Computed values

Q: What does PBEsol give for Ba₂GeSe₄ (Ama2, #40) (-2.4% (001) biaxial strain, out-of-plane dimension fixed)?
A: The ε_s is 12.

Q: What does r²SCAN give for delta′-NNb (ε_[0001] = -0.8%, uniaxial)?
A: The calculated band gap is 0.0 eV.
In the lab, unstrained NNb (phase not stated) shows a band gap of 0 eV (a metal, no gap).